Sc3Zr3MnBiSb (space group P-6) / MACE-MPA-0 (machine-learned potential) / shear modulus (Hill average): 37.08 GPa / Young's modulus (Hill average): 92.93 GPa / highest zone-centre vibration of the computed cell: 193.5 cm⁻¹ / energy of mixing from Sc3Zr3MnSb2 and Sc3Zr3MnBi2 in the P-62m structure: 3.327 meV/atom / Poisson's ratio (Hill average): 0.253 / longitudinal speed of sound in a polycrystal: 4.149 km/s
NaLiTiF6 (space group P312) / SevenNet-0 (machine-learned potential) / shear modulus (Hill average): 24.36 GPa / Young's modulus (Hill average): 62.74 GPa / highest zone-centre vibration of the computed cell: 567.2 cm⁻¹ / energy of mixing from Li2TiF6 and Na2TiF6 in the P-31m structure: 12.02 meV/atom / Poisson's ratio (Hill average): 0.288 / longitudinal speed of sound in a polycrystal: 5.271 km/s
Zn2TlRbSb2 (space group P-3m1) / MACE-MPA-0 (machine-learned potential) / shear modulus (Hill average): 15.32 GPa / Young's modulus (Hill average): 38.87 GPa / elastic constant C11: 71.44 GPa / elastic constant C12: 31.55 GPa / elastic constant C13: 14.86 GPa / elastic constant C33: 26.43 GPa
Sn2Ge2Si9C (space group Cm) / PET-OMat-S (machine-learned potential) / shear modulus (Hill average): 46.56 GPa / Young's modulus (Hill average): 115.9 GPa / highest zone-centre vibration of the computed cell: 669.9 cm⁻¹ / energy of mixing from Ge4Si9C and Sn4Si9C in the Cm structure: 8.617 meV/atom / Poisson's ratio (Hill average): 0.244 / longitudinal speed of sound in a polycrystal: 6.089 km/s
Cu6Au5Pt (space group Immm) / EAM (force field) / shear modulus (Hill average): 38.19 GPa / Young's modulus (Hill average): 104.2 GPa / Poisson's ratio (Hill average): 0.364 / longitudinal speed of sound in a polycrystal: 3.414 km/s / transverse speed of sound in a polycrystal: 1.579 km/s / elastic Debye temperature: 219.2 K
Cu2NiMn (space group I4/mmm) / MACE-MPA-0 (machine-learned potential) / shear modulus (Hill average): 60.86 GPa / Young's modulus (Hill average): 160.7 GPa / elastic constant C11: 187.4 GPa / elastic constant C12: 145.8 GPa / elastic constant C13: 118.2 GPa / elastic constant C33: 204.1 GPa
Ga3CuBa (space group I4mm) / PET-OMat-S (machine-learned potential) / shear modulus (Hill average): 27.48 GPa / Young's modulus (Hill average): 69.69 GPa / elastic constant C11: 86.99 GPa / elastic constant C12: 24.72 GPa / elastic constant C13: 38.08 GPa / elastic constant C33: 74.84 GPa
Ni6Ru2Si3Ge (space group Pm) / PET-OMat-S (machine-learned potential) / shear modulus (Hill average): 65.63 GPa / Young's modulus (Hill average): 177.6 GPa / highest zone-centre vibration of the computed cell: 402.8 cm⁻¹ / energy of mixing from RuNi3Ge2 and RuNi3Si2 in the Pmc21 structure: -4.234 meV/atom / Poisson's ratio (Hill average): 0.353 / longitudinal speed of sound in a polycrystal: 5.919 km/s
La4OsRhFe2Si8 (space group Cm) / MACE-MPA-0 (machine-learned potential) / shear modulus (Hill average): 66.03 GPa / Young's modulus (Hill average): 163.8 GPa / highest zone-centre vibration of the computed cell: 381.1 cm⁻¹ / energy of mixing from La2OsFeSi4 and La2RhFeSi4 in the Amm2 structure: 4.731 meV/atom / Poisson's ratio (Hill average): 0.240 / longitudinal speed of sound in a polycrystal: 5.424 km/s
Ga2IrSc (space group Cmcm) / PET-MAD-S 1.6 (machine-learned potential) / shear modulus (Hill average): 43.16 GPa / Young's modulus (Hill average): 115.6 GPa / Poisson's ratio (Hill average): 0.339 / longitudinal speed of sound in a polycrystal: 4.354 km/s / transverse speed of sound in a polycrystal: 2.147 km/s / elastic Debye temperature: 280.8 K
W3V4 (space group I4/mmm) / PET-OMAD-S (machine-learned potential) / shear modulus (Hill average): 53.48 GPa / Young's modulus (Hill average): 148.3 GPa / elastic constant C11: 326.0 GPa / elastic constant C12: 167.3 GPa / elastic constant C13: 163.8 GPa / elastic constant C33: 327.7 GPa
Mg2Ba2AsPO (space group Cmcm) / SevenNet-l3i5 (machine-learned potential) / shear modulus (Hill average): 25.70 GPa / Young's modulus (Hill average): 63.75 GPa / highest zone-centre vibration of the computed cell: 281.5 cm⁻¹ / energy of mixing from Ba2Mg2As2O and Ba2Mg2P2O in the I4/mmm structure: -1.904 meV/atom / Poisson's ratio (Hill average): 0.240 / longitudinal speed of sound in a polycrystal: 4.143 km/s
Mo3Ta4 (space group R-3m) / EAM (force field) / shear modulus (Hill average): 86.91 GPa / Young's modulus (Hill average): 229.7 GPa / elastic constant C11: 339.1 GPa / elastic constant C12: 160.3 GPa / elastic constant C13: 146.7 GPa / elastic constant C33: 343.9 GPa
Cu3Co (space group C2/m) / MACE-MPA-0 (machine-learned potential) / shear modulus (Hill average): 59.24 GPa / Young's modulus (Hill average): 156.4 GPa / Poisson's ratio (Hill average): 0.321 / longitudinal speed of sound in a polycrystal: 5.034 km/s / transverse speed of sound in a polycrystal: 2.587 km/s / elastic Debye temperature: 379.9 K
Mg6Se2STe3 (space group P31m) / PET-MAD-S 1.6 (machine-learned potential) / shear modulus (Hill average): 15.10 GPa / Young's modulus (Hill average): 40.45 GPa / highest zone-centre vibration of the computed cell: 330.2 cm⁻¹ / energy of mixing from Mg2SeTe and Mg2STe in the P3m1 structure: -1.145 meV/atom / Poisson's ratio (Hill average): 0.339 / longitudinal speed of sound in a polycrystal: 4.267 km/s
InSeS (space group Cm) / r2SCAN+D3(BJ) / shear modulus (Hill average): 15.33 GPa / Young's modulus (Hill average): 40.06 GPa / energy of mixing from InSe2 and InS2 in the C2/m structure: 14.58 meV/atom / Poisson's ratio (Hill average): 0.307
Ca2Pd2TeSeO12 (space group C2) / DFT (PBEsol) / shear modulus (Hill average): 54.40 GPa / Young's modulus (Hill average): 140.4 GPa / highest zone-centre vibration of the computed cell: 672.9 cm⁻¹ / energy of mixing from CaPdSeO6 and CaPdTeO6 in the P312 structure: 2.092 meV/atom / Poisson's ratio (Hill average): 0.290 / longitudinal speed of sound in a polycrystal: 5.996 km/s
CdPb2STe2 (space group P-3m1) / DFT (PBEsol) / shear modulus (Hill average): 21.27 GPa / Young's modulus (Hill average): 56.32 GPa / elastic constant C11: 83.04 GPa / elastic constant C12: 38.97 GPa / elastic constant C13: 41.62 GPa
Li2BaO2 (space group P-3m1) / rigid-ion Morse (force field) / shear modulus (Hill average): 31.95 GPa / Young's modulus (Hill average): 82.76 GPa / elastic constant C11: 88.45 GPa / elastic constant C12: 41.97 GPa / elastic constant C13: 51.96 GPa / elastic constant C33: 168.4 GPa
Zn2AuCa (space group Cmcm) / PET-MAD-S 1.6 (machine-learned potential) / shear modulus (Hill average): 23.68 GPa / Young's modulus (Hill average): 63.37 GPa / Poisson's ratio (Hill average): 0.338 / longitudinal speed of sound in a polycrystal: 3.516 km/s / transverse speed of sound in a polycrystal: 1.738 km/s / elastic Debye temperature: 215.9 K
FeAlGe (space group P4/nmm) / PET-OMat-S (machine-learned potential) / shear modulus (Hill average): 72.25 GPa / Young's modulus (Hill average): 182.4 GPa / elastic constant C11: 226.0 GPa / elastic constant C12: 50.69 GPa / elastic constant C13: 86.49 GPa / elastic constant C33: 263.2 GPa
ZnHgMg2Se4 (space group I-4) / PET-OMat-S (machine-learned potential) / shear modulus (Hill average): 18.06 GPa / Young's modulus (Hill average): 48.00 GPa / highest zone-centre vibration of the computed cell: 285.7 cm⁻¹ / energy of mixing from Hg3ZnSe4 and Mg3ZnSe4 in the I-42m structure: 4.997 meV/atom / Poisson's ratio (Hill average): 0.329 / longitudinal speed of sound in a polycrystal: 3.820 km/s
Pt2Nb3Zr3 (space group R32) / PET-OMAD-S (machine-learned potential) / shear modulus (Hill average): 68.86 GPa / Young's modulus (Hill average): 180.8 GPa / highest zone-centre vibration of the computed cell: 252.2 cm⁻¹ / energy of mixing from Nb3Pt and Zr3Pt in the Pm-3n structure: 5.661 meV/atom / Poisson's ratio (Hill average): 0.313 / longitudinal speed of sound in a polycrystal: 4.837 km/s
MnTlCs2Cl6 (space group Fm-3m) / SevenNet-l3i5 (machine-learned potential) / shear modulus (Hill average): 7.92 GPa / Young's modulus (Hill average): 21.17 GPa / elastic constant C11: 41.99 GPa / elastic constant C12: 11.33 GPa / elastic constant C44: 4.92 GPa / Poisson's ratio (Hill average): 0.336